rhombohedral double perovskite MnNiLa₂O₆ by r2SCAN+U => minimum eigenvalue of the hole effective-mass tensor 0.92 m₀, maximum eigenvalue of the hole effective-mass tensor 0.95 m₀, m*_DOS,h 2.46 m₀, energy separation to the next band at the valence band maximum 0.09 eV, minimum splitting between the top two valence bands near the VBM 0.02 eV, abs(Ev↑ − Ev↓) 0.61 eV